{"formula": "NiPd3Sb8(0001) surface", "sg": "#148", "case": "t_film = 11.1 Å", "xc": "HSE", "work function [eV]": 4.6}
{"formula": "AuMgPdZn", "sg": "#216", "xc": "GGA-PBEsol", "volume [Å³ per atom]": 15}